formula  case  method  bond length from Bi to the ligand's ring N [Å]  bond length from Bi to hydroxide [Å]  shortest bond length from Bi to water [Å]  longest bond length from Bi to water [Å]
[Bi(C3H4N2)(OH)(H2O)4]2+ cation in aqueous media  pentagonal pyramidal, singlet, ligand bound by 1 ring N, protonated at ring N; ligand, in any protonation state: pyrazole  B3LYP-D4/C-PCM with no outer waters  2.412  2.116  2.518  2.589